DFT results

Calculations on the etch step F2(g) → F (on a further Si and a further Si) + F (on a further Si), with the surface's Si-Si parted (the first reaction of F2 near the C-Si back bond of (*Si)CF3; once the site has reacted with 2 F2; C in place of the reacting Si atom) on dimerized Si(100)-(2×1) with one terminal Si-F bond per dimer atom (1.18 nm² supercell) with r2SCAN+rVV10 yield a change Δp in the outward component of the cell's electric dipole moment from the starting surface to the final state with products adsorbed of -0.09 e Å.
Calculations on the etch step (*O)3SiCl + HCl(g) → (*O)2SiCl2 + *OH (HCl breaking the Si-O back bond) on a-SiO2 (4.1 OH/nm²) (reaction site: Si, initial bonds to O: 1.61, 1.62 and 1.64 Å, to Cl: 2.04 Å, bond broken: 1.64 Å, cell area: 1.45 nm²) with r2SCAN+rVV10 (remark: one patch of a glass that a learned potential made; one site of one small amorphous model; the reference surface relaxed to a lower form; the surface is metastable, as it has a lower form) yield a change Δp in the outward component of the cell's electric dipole moment from the starting surface to the final state with products adsorbed of 0.00 e Å.
Calculations on the etch step (*GeH)(*Si)2SiH + HF(g) → (*Si)2SiHF + *GeH2 (HF breaking the Si-Ge dimer bond) on dimerized Si0.5Ge0.5(100)-(2×1) with all dimer atoms singly capped by hydrogen (reacting Si initially bonded to H (1.49 Å), Si (2.35 Å), Si (2.36 Å) and Ge (2.46 Å), breaking the 2.46 Å bond, cell area 1.22 nm²) with r2SCAN+rVV10 (remark: one random arrangement of the alloy) yield a Δμz per cell (TS − initial surface, z pointing out of the surface) of -0.04 e Å, a TS Hirshfeld charge (reacting Ge atom) of 0.00 e, a TS Hirshfeld charge (reacting Si atom) of 0.16 e, a TS Hirshfeld charge (reacting F atom) of -0.11 e, a TS Hirshfeld charge (reacting H atom) of 0.10 e and a change Δp in the outward component of the cell's electric dipole moment from the starting surface to the final state with products adsorbed of -0.10 e Å.
With r2SCAN+rVV10, we obtain for the etch step (*Ge)2(*GeH)GeH + H2O(g) → (*Ge)2(*GeH)Ge(OH) + H2(g) (H2O replacing H) on Ge(100)-(2×1), with one H on each dimer atom (1.28 nm² cell) a Δμz per cell (TS − initial surface, z pointing out of the surface) of 0.05 e Å, a TS Hirshfeld charge (reacting Ge atom) of 0.16 e, a TS Hirshfeld charge (reacting O atom) of -0.23 e and a change in perpendicular dipole moment per cell from the starting surface to the end of the step (positive towards the vacuum, any evolved gas removed) of -0.02 e Å.
Calculations on the reaction InCH3(g) → InCH3* (adsorption of a growth species) on (2 × 2) reconstruction of H-covered InP(001) (one H on each dimer, 1.39 nm² cell) with r2SCAN+rVV10 yield a change in the cell's outward dipole (with the molecule adsorbed, from the slab before adsorption) of 0.00 e Å.
With r2SCAN+rVV10, we obtain for the etch step (*N)3SiF + HF(g) → (*N)2SiF2 + *NH (HF breaking the Si-N back bond) on amorphous Si3N4 substrate covered with NH2 at 4.3 per nm² and NH at 4.3 per nm² (reacting Si: initial d(Si-F) = 1.60 Å, d(Si-N) = 1.73, 1.76, 1.78 Å, 1.78 Å bond broken, 1.16 nm² supercell) (remark: its edge-sharing tetrahedra may be unusually reactive; one patch of a glass that a learned potential made; one site of one small amorphous model; the surface is metastable, as it has a lower form) a change Δp in the outward component of the cell's electric dipole moment from the starting surface to the final state with products adsorbed of -0.06 e Å.
With r2SCAN+rVV10, we obtain for the etch step (*NH)2(*O)SiF + H2O(g) → (*NH)(*O)SiF(OH) + *NH2 (H2O breaking the Si-N back bond) on amorphous Si2N2O with 1.7 NH2, 3.4 OH and 3.4 NH per nm² (at the Si that starts bonded to F at 1.59, O at 1.64, N at 1.69 and N at 1.71 Å, whose 1.71 Å bond breaks, 1.18 nm² cell) (remark: its edge-sharing tetrahedra may be unusually reactive; one patch of a glass that a learned potential made; one site of one small amorphous model; the surface is metastable, as it has a lower form) a change Δp in the outward component of the cell's electric dipole moment from the starting surface to the final state with products adsorbed of -0.01 e Å.
Calculations on a neutral Pb atom on Si's site in H-terminated Si(001)-(2×1) under −3.0% biaxial strain (2.22 nm² surface cell) with r2SCAN+rVV10 yield a change in the cell's outward dipole (with Pb in the top atomic layer, from the slab with Pb in the ninth atomic layer) of -0.02 e Å, a change in the cell's outward dipole (with Pb in the second atomic layer, from the slab with Pb in the ninth atomic layer) of 0.01 e Å, a change in the cell's outward dipole (with Pb in the third atomic layer (between the dimer rows), from the slab with Pb in the ninth atomic layer) of -0.02 e Å, a change in the cell's outward dipole (with Pb in the third atomic layer (under a dimer row), from the slab with Pb in the ninth atomic layer) of -0.03 e Å, a change in the cell's outward dipole (with Pb in the fourth atomic layer (between the dimer rows), from the slab with Pb in the ninth atomic layer) of -0.02 e Å and a change in the cell's outward dipole (with Pb in the fourth atomic layer (under a dimer row), from the slab with Pb in the ninth atomic layer) of -0.03 e Å.